{"compound": "Ge (germanium)", "system": "point defect Cd_Ge, at the measured lattice, charge -1, spin 1/2, about Cs symmetry, nucleus: Ge with 3 Ge at 2.41 to 2.45 Å and 1 Cd at 2.52 Å, 4.12 Å from the atom with the most spin, mean of 2 alike", "method": "PBEsol on HSE06 geometries", "remark": "probably depends on the cell's size; sensitive to the k-mesh", "integrated spin magnetization in the atom's Voronoi volume [electrons]": 0.031}